monoclinic K2Ag2CaCl6 [C2/m, monoclinic] / r2SCAN+rVV10 / electron effective mass m*: 0.52 m_e
tetragonal Cu3Al2Se6 [I-42d, tetragonal] / r2SCAN / average atomic basin volume of copper from Bader analysis: 14.4 Å³ / average atomic basin volume of aluminum from Bader analysis: 6.5 Å³ / average atomic basin volume of selenium from Bader analysis: 31.4 Å³
tetragonal La2BiSb4 [P-4m2, tetragonal] / r2SCAN+rVV10 / reflectivity at 450 nm: 49 % / reflectivity at 550 nm: 42 % / reflectivity at 633 nm: 46 % / reflectivity at 650 nm: 46 %
rhombohedral Ni4Al3Ge [R3, rhombohedral] / r2SCAN / elastic tensor component C11: 283 GPa / elastic tensor component C12: 107 GPa / elastic tensor component C13: 116 GPa / elastic tensor component C33: 301 GPa / elastic tensor component C44: 90.1 GPa / elastic tensor component C14: 10.8 GPa
orthorhombic SrErCuTe3 [Cmcm, orthorhombic] / r2SCAN+rVV10 / atomic volume: 29 A^3/atom
monoclinic BiCuO2 [C2/m, monoclinic] / r2SCAN / Bi 6s electron count per atom (filled states): 1.7 / occupied Bi 6s band center relative to the valence band maximum: -9.12 eV / Bi 6p electron count per atom (filled states): 1.4 / occupied Bi 6p band center relative to the valence band maximum: -4.37 eV / Cu 3d electron count per atom (filled states): 9.6 / occupied Cu 3d band center relative to the valence band maximum: -1.12 eV
Ti2PdCu [I4/mmm] / r2SCAN / Ti 3d electron count per atom (filled states): 2.9 / centroid of the occupied Ti 3d PDOS (EF = 0): -1.68 eV / Pd 4d electron count per atom (filled states): 9.2 / centroid of the occupied Pd 4d PDOS (EF = 0): -3.91 eV / Cu 3d electron count per atom (filled states): 9.7 / centroid of the occupied Cu 3d PDOS (EF = 0): -3.33 eV
rhombohedral Na2IrTeO6 [R3, rhombohedral] / r2SCAN / distance to the convex hull: 23 meV/atom / cohesive energy: 4.21 eV/atom / theoretical density: 6.05 g/cm3 / SOC-corrected formation energy: -1.357 eV/atom
Fe2NbIn [P4/mmm] / r2SCAN / electric field gradient (EFG) Vzz at indium nuclei: 11.7 ×10²¹ V/m² / asymmetry parameter η of the In EFG tensor: 0.00 / modulus of the indium nuclear quadrupole coupling e²Qq/h: 219 MHz / highest ν_NQR(In): 36.5 MHz
orthorhombic V6CrCo [Cmmm, orthorhombic] / r2SCAN / bulk modulus of elasticity: 199 GPa
Al2TiI6Br2 [C2/m] / r2SCAN+U+rVV10 / distance to the convex hull: 0.0 meV/atom / theoretical density: 4.09 g/cm3 / SOC-corrected formation energy: -0.928 eV/atom
tetragonal Lu2CoGa8 [P4/mmm, tetragonal] / r2SCAN / minimum cobalt–gallium bond distance d_min: 2.44 Å / shortest Ga–Ga bond length: 2.55 Å / minimum lutetium–gallium bond distance d_min: 2.92 Å
orthorhombic Sc2Pt2In [Immm, orthorhombic] / r2SCAN / Im ε_inter at ħω = 0.5 eV: 52 / Im ε_inter at ħω = 0.75 eV: 40 / Im ε_inter at ħω = 1 eV: 22 / Im ε_inter at ħω = 1.25 eV: 18 / Im ε_inter at ħω = 1.5 eV: 15 / Im ε_inter at ħω = 2 eV: 15
monoclinic K3Y2PuO6 [C2/m, monoclinic] / r2SCAN / minimum yttrium–oxygen bond distance d_min: 2.31 Å / minimum plutonium–oxygen bond distance d_min: 2.37 Å / minimum potassium–oxygen bond distance d_min: 2.76 Å
trigonal KCaAlH6 [P312, trigonal] / r2SCAN + spin-orbit coupling / valence-band spin splitting Δv: 8 meV / magnitude of the conduction-band spin splitting: 0.00 meV
tetragonal Ca2Pt4Ga3As [P-4m2, tetragonal] / r2SCAN / D(EF) with spin-orbit interaction: 0.30 per eV per atom